Simulation summary

Compound; Space group; Case; Theory; Mean screening shift of Pt 4f7/2 [eV]
PtCs3; Pnma; element: Pt; DFT-r2SCAN; 1.07